Simulation summary

Formula  Case  Functional  Remark  Result
EtOH adsorbed on α-cristobalite SiO2(101) with 4.9 Si-H per nm²  non-dissociative adsorption, θ = 0.61 nm⁻²  ωB97M-V//r2SCAN+rVV10  not checked against measurements  adsorption energy (negative if bound) -0.38 eV
HCOOH adsorbed on Ir(111) precovered with 1.9 (Cp) per nm²  1.61 nm² cell  rev-vdW-DF2  this method missed its lab check on clean surfaces; the layer has a lower arrangement that the search missed  adsorption energy (negative if bound) -0.60 eV
Si2H6 adsorbed on Co/Si-terminated CoSi(100) precovered with 13.7 Si per nm²  1.17 nm² cell  rev-vdW-DF2  this method missed its lab check on clean surfaces  adsorption energy (negative if bound) -0.41 eV
CH3OH on the TMM-covered Ru(10-15) surface (2.2 TMM nm⁻²)  1.35 nm² cell, tmm: trimethylenemethane  r2SCAN+rVV10//rev-vdW-DF2  the same calculation in rev-vdW-DF2 missed its lab check on clean surfaces; the layer rearranges into a lower form than its reference; the layer has a lower arrangement that the search missed; the search may have missed a lower arrangement of the layer  adsorption energy (negative if bound) -0.93 eV; change in adsorption energy from the clean surface (positive if weaker) 0.26 eV
Rh(CH2CHCH2)(CO)2 adsorbed on the Rh(211) surface precovered with 7.5 × 10^14 NH/cm²  periodic surface cell of 1.07 square nanometres  rev-vdW-DF2  this method missed its lab check on clean surfaces; the layer rearranges into a higher form than its reference, and a lower one may exist  adsorption energy (negative if bound) -2.20 eV; change in adsorption energy from the clean surface (positive if weaker) 2.09 eV
MeOH adsorbed on Pt(111), with a quarter layer of O in fcc hollows (2×2)  non-dissociative adsorption, θ = 0.94 nm⁻²  vdW-DF2  not checked against measurements  adsorption energy (negative if bound) -0.52 eV
HBr on OH/H-terminated GaAs(110), one OH per top Ga and one H per top As  non-dissociative adsorption, θ = 0.74 nm⁻²  HSE06-D3//r2SCAN+rVV10  not checked against measurements; the surface is metastable, as it has a lower form; at best metastable, as a reacted form is lower in r2SCAN+rVV10  adsorption energy (negative if bound) -0.30 eV
Al(N(CH3)2)Cl2 adspecies on the Al-terminated (100) surface of NiAl  -  RPBE//rev-vdW-DF2  the same calculation in rev-vdW-DF2 missed its lab check  adsorption energy (negative if bound) -1.86 eV; formation energy (against Al(s), CH4(g), NH3(g), HCl(g) and H2(g)) -1.84 eV
aniline adsorbed on hydroxylated MgO(111), with 13.1 bridging OH per nm²  non-dissociative adsorption, θ = 1.09 nm⁻²  HSE06-D3//r2SCAN+rVV10  not checked against measurements  adsorption energy (negative if bound) -0.71 eV
SiH3CH3 adsorbed on Si-terminated PtSi(011) (axes b < a < c) precovered with 4.4 PF3 per nm²  periodic surface cell of 1.58 square nanometres  r2SCAN+rVV10//rev-vdW-DF2  the same calculation in rev-vdW-DF2 missed its lab check on clean surfaces; the layer rearranges into a lower form than its reference; the search may have missed a lower arrangement of the layer  adsorption energy (negative if bound) -0.33 eV; change in adsorption energy from the clean surface (positive if weaker) 0.00 eV
XeF2 on wurtzite ZnO(0001) hydroxylated with 5.6 bridging OH per square nanometre  non-dissociative adsorption, θ = 0.92 nm⁻²  r2SCAN+rVV10  not checked against measurements; the slab has an unscreened polarization field; at best metastable, as a reacted form is lower in r2SCAN+rVV10  adsorption energy (negative if bound) -0.50 eV
SiI3OCH(CH2N(CH3)2)(CH3) adsorbed on Ni/Si-terminated NiSi(111) precovered with 10.4 O per nm²  periodic surface cell of 1.54 square nanometres  rev-vdW-DF2  this method missed its lab check on clean surfaces; the surface itself rearranges; the layer rearranges into a lower form than its reference; an adsorbed state may be short-lived; the layer has a lower arrangement that the search missed; may include a further rebuilding of the surface  adsorption energy (negative if bound) -2.27 eV